DFT results

Ru2Pt4CoCu (space group C222)
functional: MACE-MPA-0 (machine-learned potential)
volume: 14.3 Å³ per atom

CoPtIr2Si5 (space group P3m1)
functional: DFT (PBEsol)
volume: 14.7 Å³ per atom